SiN(C(CH<sub>3</sub>)(NCH<sub>3</sub>))(CH<sub>3</sub>)(ads) on Ir(111)
functional: rev-vdW-DF2
shortest bond from adsorbate N to surface Ir: 2.15 Å
shortest bond from adsorbate Si to surface Ir: 2.27 Å
longest C-N bond length within the adsorbate: 1.47 Å
C-C bond length within the adsorbate: 1.51 Å
N-Si bond length within the adsorbate: 1.76 Å